Within DFT (r2SCAN), the (0001) MnHfGe surface [P-62m] (terminated by Hf3Ge over Mn3Ge2 and, on the other side, terminated by Mn3Ge2 over Hf3Ge) is found to have a surface energy averaged over both terminations of 2.12 J m-2 and an average tensile surface stress (τ_11 + τ_22)/2 of 1.7 N/m. Within DFT (r2SCAN), the (100) surface of Ba3Cu2Ag4 [C2/m] (ending in Ba over Ag and, on the other side, ending in Ag over Cu) is found to have a surface energy averaged over both terminations of 0.66 J m-2 and an average tensile surface stress (τ_11 + τ_22)/2 of 0.2 N/m. A (001)-oriented surface of calcium thiogallate (CaGa2S4) [Fddd] (terminated by half a plane of Ca over S, Ga2S2, S, Ca and S) was studied in DFT (r2SCAN), where its surface energy averaged over both terminations equals 0.52 J m-2, its occupied surface-state energy relative to the VBM equals 0.37 eV and its average tensile surface stress (τ_11 + τ_22)/2 equals -0.3 N/m. the (001) MoBaOF4 surface [Pbcm] (terminated by O over F and, on the other side, terminated by F over BaMoF2) was studied in r2SCAN+U, where its surface energy averaged over both terminations equals 0.55 J m-2 and its average tensile surface stress (τ_11 + τ_22)/2 equals 0.2 N/m. Within r2SCAN+rVV10, the (001) AlIn2As3 surface [I-4m2] (terminated by half a plane of In over As and In and, on the other side, terminated by half a plane of In over As and Al) is found to have a surface energy averaged over both terminations of 0.94 J m-2 and an average tensile surface stress (τ_11 + τ_22)/2 of 0.5 N/m. The (001) surface of SrCo2Sn8 [Cccm] (ending in Sn over 2 Sn and, on the other side, ending in Sr2Sn2 over Sn) was studied in DFT (r2SCAN), where its surface energy averaged over both terminations equals 0.69 J m-2 and its average tensile surface stress (τ_11 + τ_22)/2 equals 1.0 N/m. The (10-11) surface of CaZrO3 [R-3c] (ending in CaO over O and, on the other side, ending in O over Zr) was studied in DFT (r2SCAN), where its surface energy averaged over both terminations equals 1.60 J m-2, its occupied surface-state energy relative to the VBM equals 0.44 eV and its average tensile surface stress (τ_11 + τ_22)/2 equals -0.6 N/m. Within DFT (r2SCAN), the (10-11) surface of Y10In3Sn3 [P-62m] (ending in Y over In, Y, YSn, Y, In, Y, Y and Sn and, on the other side, ending in Y over YSn) is found to have a surface energy averaged over both terminations of 1.17 J m-2 and an average tensile surface stress (τ_11 + τ_22)/2 of 0.7 N/m. Within DFT (r2SCAN), the (001) surface of Y3ScAg4 [P4/mmm] (ending in Ag over Y and Ag and, on the other side, ending in Y over Ag) is found to have a surface energy averaged over both terminations of 1.32 J m-2 and an average tensile surface stress (τ_11 + τ_22)/2 of 1.0 N/m. Within DFT (r2SCAN), the (110) Ni4MgLa surface [F-43m] (terminated by LaMgNi2 over 2 Ni and, on the other side, terminated by 2 Ni over LaMgNi2) is found to have a surface energy averaged over both terminations of 1.56 J m-2 and an average tensile surface stress (τ_11 + τ_22)/2 of 1.3 N/m. the (0001) C14 Co2Mg surface (terminated by Co over Mg and, on the other side, terminated by Mg over 3 Co) was studied in DFT (r2SCAN), where its surface energy averaged over both terminations equals 1.84 J m-2 and its average tensile surface stress (τ_11 + τ_22)/2 equals 1.7 N/m. Within r2SCAN+rVV10, the (11-1) SnZnSbAs surface [Cc] (terminated by half a plane of Zn over As and Zn and, on the other side, terminated by half a plane of Zn over Sb) is found to have a surface energy averaged over both terminations of 0.79 J m-2 and an average tensile surface stress (τ_11 + τ_22)/2 of 1.0 N/m. Within DFT (r2SCAN), the (10-10) Pb3Zr5Se surface [P63/mcm] (terminated by ZrPbSe over Zr and, on the other side, terminated by Zr over Zr and Pb) is found to have a surface energy averaged over both terminations of 1.43 J m-2 and an average tensile surface stress (τ_11 + τ_22)/2 of 1.1 N/m. Within DFT (r2SCAN), the (101) surface of LaMnNiGe2 [I-4m2] (ending in half a plane of La over Mn and, on the other side, ending in half a plane of La over Ni) is found to have a surface energy averaged over both terminations of 1.45 J m-2 and an average tensile surface stress (τ_11 + τ_22)/2 of 0.7 N/m. the (0001) Ga2MnMo3C2 surface [P3m1] (terminated by Mn over C and, on the other side, terminated by Ga over Mo, C, Mo, Ga and Mo) was studied in DFT (r2SCAN), where its surface energy averaged over both terminations equals 1.86 J m-2 and its average tensile surface stress (τ_11 + τ_22)/2 equals 1.2 N/m. Within DFT (r2SCAN), the (110) AuCu3-type In3Th surface (terminated by ThIn over 2 In and, on the other side, terminated by 2 In over ThIn) is found to have a surface energy averaged over both terminations of 1.04 J m-2 and an average tensile surface stress (τ_11 + τ_22)/2 of 0.8 N/m. the (111) PtFe3 surface [Fm-3m] (terminated by Fe over Fe and Pt and, on the other side, terminated by Fe over Pt) was studied in DFT (r2SCAN), where its surface energy averaged over both terminations equals 2.23 J m-2 and its average tensile surface stress (τ_11 + τ_22)/2 equals 0.1 N/m. Within r2SCAN+rVV10, the (111) surface of C12H16AgBF4N4O2 [P-4] (ending in N (out of CN) over 2 H (out of CH2N), half a plane of C, HF, H, C3H3, half a plane of H and CH and, on the other side, ending in half a plane of H over 2 H, half a plane of C, CN (out of CH2N), H, C (out of CN) and H) is found to have a surface energy averaged over both terminations of 0.21 J m-2, an energy of the lowest unoccupied surface state below the CBM of 0.37 eV and an average tensile surface stress (τ_11 + τ_22)/2 of 0.1 N/m. the (0001) Ga2Li3 surface [R-3m] (terminated by Li over Li and Ga and, on the other side, terminated by Li over Ga) was studied in DFT (r2SCAN), where its surface energy averaged over both terminations equals 0.66 J m-2 and its average tensile surface stress (τ_11 + τ_22)/2 equals 0.6 N/m. the (101) GaAg2BSe4 surface [I-4] (terminated by Se over Ga and, on the other side, terminated by Ag over Se and Ag) was studied in DFT (r2SCAN), where its surface energy averaged over both terminations equals 0.39 J m-2 and its average tensile surface stress (τ_11 + τ_22)/2 equals -0.2 N/m. the (001) Ti6C3N2 surface [C2/m] (terminated by 2 N over 3 Ti and, on the other side, terminated by 3 Ti over 3 C) was studied in DFT (r2SCAN), where its surface energy averaged over both terminations equals 3.24 J m-2 and its average tensile surface stress (τ_11 + τ_22)/2 equals -1.8 N/m. Within DFT (r2SCAN), the (11-21) surface of LaPt3Al2 [P6/mmm] (ending in LaPt2Al2 over Pt and, on the other side, ending in Pt over LaPt2Al2) is found to have a surface energy averaged over both terminations of 1.42 J m-2 and an average tensile surface stress (τ_11 + τ_22)/2 of 1.8 N/m. the (0001) GaCa6N5 surface [P63/mcm] (terminated by half a plane of Ca over 2 N and, on the other side, terminated by half a plane of Ca over GaN3) was studied in DFT (r2SCAN) (remark: The ionisation energy lies outside the usual range, so it may be wrong), where its surface energy averaged over both terminations equals 1.32 J m-2 and its average tensile surface stress (τ_11 + τ_22)/2 equals 0.8 N/m. the (10-11) VNb4S8 surface [P63/mmc] (terminated by 2 S over V, 2 S, 2 S and 4 Nb and, on the other side, terminated by 2 S over 4 Nb) was studied in DFT (r2SCAN), where its surface energy averaged over both terminations equals 1.27 J m-2 and its average tensile surface stress (τ_11 + τ_22)/2 equals 0.6 N/m. Within DFT (r2SCAN), the (001) Ga6AgSr surface [P4/mmm] (terminated by Sr over Ga and, on the other side, terminated by Ga over 2 Ga) is found to have a surface energy averaged over both terminations of 0.97 J m-2 and an average tensile surface stress (τ_11 + τ_22)/2 of 0.5 N/m. Within DFT (r2SCAN), the (101) Fe2YGe2 surface [I4/mmm] (terminated by Y over Fe and, on the other side, terminated by Fe over Ge) is found to have a surface energy averaged over both terminations of 1.65 J m-2 and an average tensile surface stress (τ_11 + τ_22)/2 of -0.2 N/m. Within DFT (r2SCAN), the (101) InZn2Ca surface [Pmma] (terminated by half a plane of Zn over In and, on the other side, terminated by half a plane of Zn over Ca) is found to have a surface energy averaged over both terminations of 0.96 J m-2 and an average tensile surface stress (τ_11 + τ_22)/2 of 0.8 N/m. Within DFT (r2SCAN), the (01-12) Co17Y2 surface [R-3m] (terminated by 2 Co over YCo and, on the other side, terminated by YCo over 2 Co) is found to have a surface energy averaged over both terminations of 2.22 J m-2 and an average tensile surface stress (τ_11 + τ_22)/2 of 1.4 N/m. Within r2SCAN+rVV10, the (100) ordered Hg0.25Zn0.75Se surface [Pmn21] (terminated by HgZnSe2 over Se and, on the other side, terminated by Se over 2 Zn) is found to have a surface energy averaged over both terminations of 0.43 J m-2 and an average tensile surface stress (τ_11 + τ_22)/2 of 0.3 N/m. Within r2SCAN+rVV10, the (0001) surface of W3MoTe2Se4S2 [P3m1] (ending in S over W, S, Se and Mo and, on the other side, ending in Se over W, Se and Te) is found to have a surface energy averaged over both terminations of 0.19 J m-2, a cleavage energy E_cl of 23.8 meV Å⁻² and an average tensile surface stress (τ_11 + τ_22)/2 of 0.0 N/m. the (001) Sn2InSb surface [I-42d] (terminated by InSb over 2 Sn and, on the other side, terminated by 2 Sn over InSb) was studied in r2SCAN+rVV10, where its surface energy averaged over both terminations equals 0.58 J m-2 and its average tensile surface stress (τ_11 + τ_22)/2 equals 0.7 N/m. Within DFT (r2SCAN), the (110) InAg8 surface [I4/mmm] (terminated by Ag2In over 3 Ag and, on the other side, terminated by 3 Ag over 3 Ag) is found to have a surface energy averaged over both terminations of 0.92 J m-2 and an average tensile surface stress (τ_11 + τ_22)/2 of 1.2 N/m.